{"formula": "CuPtSe2", "sg": "Immm", "xc": "r²SCAN+rVV10", "theoretical density [g/cm^3]": 8.69, "energy above the convex hull of competing phases [meV per atom]": 137, "E_coh [eV/atom]": 4.12, "DOS at the Fermi level [per eV per atom]": 0.72}
{"formula": "CoAl3O6", "sg": "R32", "xc": "r²SCAN", "orientationally averaged coefficient of linear thermal expansion α_L at 300 K from fully quasiharmonic r²SCAN calculations [×10⁻⁶ K⁻¹]": 5.3, "proportion of the positive part of the thermal expansion coefficient α at 300 K cancelled by phonons with Grüneisen parameter γ < 0, from the r2SCAN functional [%]": 0.00}
{"formula": "FeNb11O12", "sg": "I4/mmm", "xc": "r²SCAN", "bulk elastic modulus [GPa]": 248}
{"formula": "VFeAu", "sg": "P4/nmm", "xc": "GGA-PBEsol", "volume [A^3/atom]": 13.6}